When Hf on Mo's site at the ⟨100⟩ edge dislocation in Mo [Im-3m] (Burgers vector ⟨100⟩, line along ⟨011⟩, glide plane (011), one defect per 8.9 Å of line) is calculated with PBEsol, the d_NN(Hf) in the bulk is 2.76 Å and the net charge on the hafnium atom from Löwdin population analysis, in the bulk is -0.17 e.